Computed values

a 10 um, 1E16/cm3 doped 3C-BN drift region was studied in VASP (mBJ), where its voltage at breakdown equals 3770 V, its critical electric field equals 5.10 MV/cm and its electron v_d at breakdown equals 1.44 10⁷ cm/s. Within PBE bands corrected to HSE06 with PBE electron-phonon scattering, in energy-diffusion and device equations, a 4H-GaN drift region 30 µm thick with a doping level of 2 × 10¹⁵ cm⁻³ is found to have a voltage at breakdown of 4070 V. Within VASP (mBJ), 10 µm thick 2H-C with a doping concentration of 5×10¹⁵ cm⁻³ is found to have a voltage at breakdown of 2450 V, a field strength for an electron impact ionisation rate of 10⁴ per cm of 6.21 MV/cm and a hole impact-ionization threshold E_th of 7.21 eV. Within VASP (mBJ), 30 µm of 3C-Al3GaN4, doped to 2e15 cm⁻³ is found to have a voltage at breakdown of 9190 V, a base-10 logarithm of the tunnel current density at breakdown of -14.7 A/cm², a field strength for an electron impact ionisation rate of 10⁴ per cm of 4.13 MV/cm and a hole impact-ionization threshold E_th of 5.46 eV.